Crystal & Symmetry & Case & Theory & Lasting local magnetic moment from dynamical mean-field theory for the frontier bands [μB] \\
\hline
La2Mo2O7 & I4_1/a, #88 & bands: r2scan, kelvin: 600 & r2SCAN+DMFT on the frontier bands at 600 K, paramagnetic & 2 \\
CrTi2O6 & P-421m & bands: r2scan, kelvin: 600 & r2SCAN+DMFT on the frontier bands at 600 K, paramagnetic & 2 \\